Relaxed structures from a DFT study of a free-standing (010) film of 6 cation layers cut from monoclinic (P21/c) Hf0.5Zr0.5O2; Hf and Zr in alternate planes, with 1 HCl taken up on each face per 27 Å² cell

They can include metastable forms, forms that only their symmetry keeps from distorting, and reference structures, such as a clean host or a free molecule. Many lattices were held, and may come from another functional. Learned potentials proposed many of the starting structures, and made any amorphous part.

A film (2 Cl, 2 H, 6 Hf, 24 O and 6 Zr atoms), relaxed in r2SCAN+rVV10:
40
Lattice="5.1073 0 0 0.8419 5.2008 0 0 0 30.9" pbc="T T F"
Cl 3.432 2.223 7.018
H 1.545 4.024 7.663
O 2.982 4.965 7.874
O 0.839 3.403 7.956
Zr 1.655 1.485 8.703
Hf 4.197 3.772 8.998
O 4.941 1.678 9.549
O 2.722 2.735 10.118
O 2.325 0.147 10.271
O 5.44 4.318 10.59
Zr 3.904 1.101 11.242
Hf 2.074 4.126 11.667
O 0.533 0.833 12.271
O 3.222 2.53 12.68
O 3.662 5.105 12.851
O 0.928 3.456 13.232
Zr 1.672 1.517 13.854
Hf 4.295 3.693 14.28
O 4.992 1.739 14.848
O 2.307 0.093 15.351
O 2.723 2.718 15.398
O 5.44 4.328 15.853
Zr 3.886 1.094 16.454
Hf 2.091 4.128 16.881
O 0.552 0.863 17.452
O 3.241 2.531 17.898
O 3.65 5.108 18.062
O 0.943 3.467 18.461
Zr 1.668 1.534 19.074
Hf 4.289 3.667 19.476
O 4.968 1.679 20.032
O 2.733 2.752 20.541
O 2.308 0.094 20.6
O 5.359 4.201 21.158
Zr 3.907 1.117 21.734
Hf 2.066 4.233 21.999
O 0.469 0.786 22.634
O 2.7 2.461 22.949
Cl 3.836 4.903 23.812
H 2.62 2.238 23.882
